r2SCAN+U gives Fe2P2O7 in P21/c a distance to the next valence band of its spin of 0.00 eV.

r2SCAN+U predicts that CaCoF$_5$ in #12 has a distance to the next valence band of its spin of 0.01 eV.

r2SCAN+U gives Ba2MgMo4O10(SeO3)4 in P1 a distance to the next valence band of its spin of 0.09 eV and a distance to the valence top of the other spin of 1.47 eV.

r2SCAN+U gives Cr(SO$_4$)F in #2 a distance to the next valence band of its spin of 0.05 eV.

r2SCAN meta-GGA gives K$_3$TcO$_3$ in #63 a distance to the next valence band of its spin of 0.17 eV.

r2SCAN+U gives Cu$_2$FeF$_9$ in #164 a distance to the next valence band of its spin of 0.00 eV.

r2SCAN meta-GGA gives NaLi2USe4 in I4/mmm a distance to the next valence band of its spin of 0.00 eV.

r2SCAN meta-GGA predicts that Li$_4$ZrRuO$_6$ in #5 has a distance to the next valence band of its spin of 0.60 eV.

r2SCAN meta-GGA predicts that Rb$_3$CuCd$_2$F$_9$ in #12 has a distance to the next valence band of its spin of 0.63 eV.

r2SCAN+U gives ZrVO$_4$ in #13 a distance to the next valence band of its spin of 0.13 eV.

r2SCAN+rVV10 gives CsGdSe$_4$ in #125 a distance to the next valence band of its spin of 0.63 eV.

r2SCAN meta-GGA gives K$_3$FeO$_2$ in #92 a distance to the next valence band of its spin of 0.00 eV.

r2SCAN+rVV10 gives KLiNpSe3 in P21/m a distance to the next valence band of its spin of 0.05 eV.

r2SCAN meta-GGA predicts that CuSeF$_6$ in #2 has a distance to the next valence band of its spin of 0.46 eV.

r2SCAN meta-GGA predicts that Ca$_2$YRuO$_6$ in #14 has a distance to the next valence band of its spin of 0.09 eV.

r2SCAN+rVV10 predicts that C$_{32}$H$_{28}$CuN$_4$O$_8$ in #2 has a distance to the next valence band of its spin of 0.08 eV and a distance to the valence top of the other spin of 0.10 eV.

r2SCAN meta-GGA gives Sr2YMnS5 in Cmc21 a distance to the next valence band of its spin of 0.00 eV.

r2SCAN+U+rVV10 gives Rb$_3$CaMn$_2$Br$_9$ in #164 a distance to the next valence band of its spin of 0.00 eV.

r2SCAN+rVV10 gives CsMnCmSe3 in Cmcm a distance to the next valence band of its spin of 0.00 eV.

r2SCAN+rVV10 predicts that Rb$_2$Sc$_2$NpSe$_6$ in #12 has a distance to the next valence band of its spin of 0.03 eV.

r2SCAN+U gives CsRb$_2$MoF$_6$ in #14 a distance to the next valence band of its spin of 0.00 eV.

r2SCAN+U+rVV10 predicts that MoBr$_3$ in #193 has a distance to the next valence band of its spin of 0.00 eV.

r2SCAN+U gives Rb$_3$CrF$_7$ in #127 a distance to the next valence band of its spin of 0.00 eV.

r2SCAN+U predicts that Sr$_4$CoTiO$_8$ in #65 has a distance to the next valence band of its spin of 0.00 eV.